Simulation summary

r2SCAN with spin–orbit coupling predicts that rubidium hydrosulfide (R3m, no. 160) has a hole-band spin splitting of 0.00 meV and a spin-splitting energy ΔE (CB) of 0.00 meV.
r2SCAN+rVV10 shifted to the HSE06 gap gives ordered NaI0.8Br0.2 (I4/mmm, no. 139) a n(E ⊥ c) at 589 nm of 1.87 and an index of refraction for c-polarized light (589 nm) of 1.86.
r2SCAN+U gives Mn3O2(BO3) (P2/m, no. 10) a bandgap pressure coefficient α_P of 10.6 meV/GPa, a calculated V(dE_g/dV) of -1.72 eV, a calculated dE_g^dir/d ln V of -1.72 eV, a d(log moment)/d(log volume) of 0.17 and a bulk modulus −V(∂P/∂V) of 163 GPa.
r²SCAN gives Ag2ZnAl3 (P63/mmc, no. 194) an ε_2 at 0.5 eV excluding the intraband (Drude) term of 203, an ε_2 at 0.75 eV excluding the intraband (Drude) term of 109, an ε_2 at 1 eV excluding the intraband (Drude) term of 68, an ε_2 at 1.25 eV excluding the intraband (Drude) term of 53, an ε_2 at 1.5 eV excluding the intraband (Drude) term of 39 and an ε_2 at 2 eV excluding the intraband (Drude) term of 25.
r²SCAN gives Y2Zn3Sn3 (Pmmm, no. 47) an ε_2 at 3 eV excluding the intraband (Drude) term of 11 and an ε_2 at 5 eV excluding the intraband (Drude) term of 7.5.
r²SCAN gives Li3CeCl7 (Cm, no. 8) a non-SOC r2SCAN band gap of 1.39 eV.
r²SCAN gives Pt3AgZn6 (P21/m, no. 11) an electric field gradient V_zz at Ag of -5.71 ×10²¹ V/m² and a silver electric field gradient (EFG) asymmetry parameter of 0.12.
HSE gives MnRuRhSi (F-43m, no. 216) a calculated band-gap energy of 0.0 eV.